First-principles data

formula & space group & method & result \\
\hline
Li3RuO4 & P2/c & r²SCAN & particle elongation (Gibbs–Wulff construction) 1.1; equilibrium morphology flatness 1.16; area fraction of the dominant facet family in the Wulff shape 20 %; weighted surface energy of the Wulff shape 1.024 J/m^2; ΔE$_f$ (5 nm particle) -1.735 eV atom⁻¹; particle sphericity from the Wulff construction 0.93 \\
Ho$_6$P$_5$ & C2/m, #12 & r²SCAN & particle elongation (Gibbs–Wulff construction) 1; equilibrium morphology flatness 1.001; area fraction of the dominant facet family in the Wulff shape 67 %; weighted surface energy of the Wulff shape 0.87 J/m^2; ΔE$_f$ (5 nm particle) -1.508 eV atom⁻¹; particle sphericity from the Wulff construction 0.81 \\
Sr$_3$Ga$_2$ & C2/c, #15 & r2SCAN+rVV10 & particle elongation (Gibbs–Wulff construction) 1.13; equilibrium morphology flatness 1.07; area fraction of the dominant facet family in the Wulff shape 30 %; weighted surface energy of the Wulff shape 0.65 J/m^2; ΔE$_f$ (5 nm particle) -0.228 eV atom⁻¹; particle sphericity from the Wulff construction 0.94 \\
Ta$_6$Nb$_5$Rh & Immm, #71 & r²SCAN & particle elongation (Gibbs–Wulff construction) 1.01; equilibrium morphology flatness 1; weighted surface energy of the Wulff shape 2.55 J/m^2; ΔE$_f$ (5 nm particle) 0.232 eV atom⁻¹; particle sphericity from the Wulff construction 0.95 \\